Simulation summary

formula; system; theory; remark; result
hydroxylated α-cristobalite SiO2(101) (single silanols, 4.9 OH/nm²); "C atom (in a molecule with no bond to the surface; bonded to 3 H and C) of intact adsorbed HNEtMe, at a coverage of 0.61/nm²"; r²SCAN+rVV10; at best metastable, as a reacted form is lower; "d_C-H 1.09 Å; r(C-C) 1.51 Å; height h above the top non-H atom of the adsorbate-free slab 1.2 Å"
fluorinated m-HfO2(-111) slab with 18.3 F atoms per nm² of surface; "C atom (bonded to 3 H and C; one of 3 alike) of intact adsorbed dicobalt hexacarbonyl tert-butylacetylene, at a coverage of 0.76/nm²"; r²SCAN+rVV10; "the surface is metastable, as it has a lower form; a bond of the surface opens"; "d_C-H 1.09 Å; r(C-C) 1.54 Å; height h above the top non-H atom of the adsorbate-free slab 5.1 Å"
bare W(110); C atom (bonded to H, 2 C and Hf, and to W of the surface) of intact adsorbed HfCp(NMe2)3, coverage 0.88 per nm²; r²SCAN+rVV10; partly dissociated, with a bond stretched by over 18%; "d_C-H 1.09 Å; r(C-C) 1.49 Å; d_C-Hf 2.88 Å; C–W(surf) bond length 2.17 Å; height h above the top non-H atom of the adsorbate-free slab 2.4 Å"
hydroxylated (-111) surface of monoclinic ZrO2 with 4.5 bridging OH groups per nm²; "C atom (bonded to H and 2 C; one of 4 alike) of intact adsorbed HfCp2Cl2, at a coverage of 0.75/nm²"; r²SCAN+rVV10; "partly dissociated, with a bond stretched by over 18%; at best metastable, as a reacted form is lower; a bond of the surface opens"; "d_C-H 1.08 Å; C-C bond length (min) 1.37 Å; longest C–C bond length 1.43 Å; height h above the top non-H atom of the adsorbate-free slab 3.0 Å"
bare β-Si3N4(0001); C atom (bonded to H and C, and to Si of the surface) of intact adsorbed dicobalt hexacarbonyl tert-butylacetylene, coverage 0.67 per nm²; r²SCAN+rVV10; "the surface is metastable, as it has a lower form; partly dissociated, with a bond stretched by over 18%; at best metastable, as a reacted form is lower; a bond of the surface opens"; "d_C-H 1.09 Å; r(C-C) 1.35 Å; C–Si(surf) bond length 1.80 Å; height h above the top non-H atom of the adsorbate-free slab 1.4 Å"